Calculated properties

[r²SCAN] Mo2CdB2 (I-4m2): ρ_calc = 8.69 g/cm³, cohesion energy = 5.27 eV/atom, Fermi-level density of states = 0.32 per eV per atom
[r²SCAN] scandium iridium oxide (ScIrO4) (P2_1/c): ρ_calc = 7.46 g/cm³, energy above the lowest-energy combination of other phases = 29 meV/atom, cohesion energy = 5.81 eV/atom
[r²SCAN+U] FeCO3 (C2/c): ρ_calc = 3.93 g/cm³, energy above the lowest-energy combination of other phases = -100 meV/atom [experimental value: FeCO3 (siderite, R-3c): density 3.96 g/cm³ (specific gravity)]
[r²SCAN] lanthanum yttrium hafnium nitride (La2Y5Hf6N15) (Cm): ρ_calc = 8.62 g/cm³, energy above the lowest-energy combination of other phases = 20 meV/atom